Calculated properties

bare NiSi (010) substrate (Pnma axes, b < a, c), surface Ni atom (bonded to H and 4 Si, and to Si of the adsorbate; 0.2 Å above the adsorbate-free surface's top heavy atom; one of 2 alike) beside intact adsorbed trisilylamine, θ = 0.89 nm⁻² by RPBE ΔSCF on r²SCAN+rVV10 geometries (remark: its lab check passed, but had no case like this; the thin slab distorts; the surface is metastable, as it has a lower form; partly dissociated, with a bond stretched by over 18%; its calibration, in a metal, may not carry over; at best metastable, as a reacted form is lower) => core-level Ni 2p3/2 binding energy (from the Fermi level, calibrated to one measured line) 853.69 eV
clean NiAl(110) slab, surface Ni atom (bonded to 6 Al and 3 Ni, and to C of the adsorbate; 0.1 Å below the adsorbate-free surface's top heavy atom) beside intact adsorbed HCHO, θ = 1.08 nm⁻² by RPBE ΔSCF on r²SCAN+rVV10 geometries (remark: its lab check passed, but had no case like this) => core-level Ni 2p3/2 binding energy (from the Fermi level, calibrated to one measured line) 853.01 eV, core-level Ni 2p3/2 binding-energy shift (relative to the substrate's own line) 0.14 eV